Computed values

| crystal | space group | system | theory | remark | result |
|---|---|---|---|---|---|
| Mn$_5$RuFe$_4$ | P4/mmm, no. 123 | - | PBEsol | - | net moment 1.49 μB per atom |
| Pd3Sn4 | R-3m | - | optB88-vdW | - | density of states within about 0.2 eV of the Fermi level 0.380 states/eV per atom |
| VTaGe | I4/mmm, no. 139 | on the lattice of HfTaGe | SCAN+rVV10 | - | density of states within about 0.2 eV of the Fermi level 0.829 states/eV per atom; spin polarisation near the Fermi level 29.30 %; largest spin moment on one atom 2.129 μB |
| HgZnSSe | P6$_3$mc, no. 186 | - | PET-OMat-S (machine-learned potential) | - | elastic constant C44 19.51 GPa; Poisson's ratio (Hill average) 0.319; longitudinal speed of sound in a polycrystal 3.599 km/s; transverse speed of sound in a polycrystal 1.854 km/s; elastic Debye temperature 210.8 K |
| ScNiBi2 | P4/nmm | at 1.5 GPa | r2SCAN | - | computed band gap 0.00 eV |
| Y$_2$ZrIr$_3$ | P4/mmm, no. 123 | -1% biaxial strain in the (001) plane | v2-sregTM | doubtful | density of states within about 0.2 eV of the Fermi level 0.414 states/eV per atom |
| YLuTa$_2$O$_8$ | I$\bar{4}$, no. 82 | - | PBEsol | - | energy of formation -3.32 eV per atom |
| NaHfPO$_5$ | C2/c, no. 15 | - | B1WC | - | computed band gap 6.21 eV |